DFT results

1. tetragonal ZrFe4Al8 (space group I4/mmm, tetragonal): r²SCAN bulk modulus B 128 GPa
2. orthorhombic C6H9FO4 (space group P212121, orthorhombic): r2SCAN+rVV10 CBM effective mass 11.00 mₑ
3. orthorhombic BaSr2MoN4 (space group Pmn21, orthorhombic): HSE computed energy band gap 3.17 eV
4. orthorhombic YCuSnS3 (space group Ama2, orthorhombic): r2SCAN shifted to the HSE06 gap long-wavelength refractive index 2.79, electronic dielectric constant 7.77, index of refraction at 589 nm 3.07, birefringence Δn at long wavelengths 0.061, double refraction for 589 nm light 0.087, optical absorption edge at 1 μm⁻¹ (direct transitions only) 2.62 eV
5. monoclinic LiZn3F8 (space group Cm, monoclinic): r²SCAN ΔEf -2.42 eV atom⁻¹
6. tetragonal LaMg9Pd2 (space group I41/amd, tetragonal): r²SCAN R at λ = 450 nm 57 %, R at λ = 550 nm 68 %, R at λ = 633 nm 71 %, R at λ = 650 nm 72 %
7. tetragonal LaPd5InP2 (space group P4/mmm, tetragonal): r²SCAN bare intraband plasma frequency ħω_p 4.15 eV, minimum Drude plasma frequency over polarization directions 4.07 eV, lowest plasmon excitation energy 13.42 eV, −Re(ε)/Im(ε) at a wavelength of 633 nm 0.37, total solar absorptance of an opaque surface 42 %, light transmittance τv of a 10 nm layer 31 %
8. monoclinic K2GeSe2S (space group C2/m, monoclinic): r2SCAN+rVV10 ΔE(VB1–VB2) 0.01 eV
9. orthorhombic Fe3Ni (space group Immm, orthorhombic): r²SCAN Bader partial charge averaged over Fe sites 0.14 e, Bader partial charge averaged over Ni sites -0.41 e
10. triclinic C19H11Cl2N3O2S (space group P-1, triclinic): r2SCAN+rVV10 per-atom electron population of the occupied C(2p) states 2.7, centre of gravity of the occupied C 2p states with respect to the top of the valence band -5.22 eV, per-atom electron population of the occupied H(1s) states 0.7, centre of gravity of the occupied H 1s states with respect to the top of the valence band -6.30 eV, per-atom electron population of the occupied O(2p) states 4.6, centre of gravity of the occupied O 2p states with respect to the top of the valence band -4.10 eV
11. tetragonal K3MgH5 (space group I4/mcm, tetragonal): r²SCAN shortest Mg–H bond length 1.84 angstrom, shortest K–H bond length 2.68 angstrom
12. Co2SiO4 (space group Fd-3m): HSE computed energy band gap 3.63 eV